## PbSb2O6-type SrSb2O6(0001) surface [P-31m]
r2SCAN meta-GGA results
VBM depth below vacuum: 4.98 eV

## BaLaMgWO5N [P1], (010) surface
r2SCAN meta-GGA results
specific surface energy: 1.31 J m⁻²

## orthorhombic BeSiN2 [Pna21]
r2SCAN meta-GGA results
electronic dielectric permittivity ε_el (r2SCAN meta-GGA): 4.27

## 3R-ZrCl2
HSE06+D3 results
E_form: -1.94 eV/atom
experimental value: ZrCl2 (phase not stated): formation enthalpy -120 kcal/mol (single crystal, 298.15 K)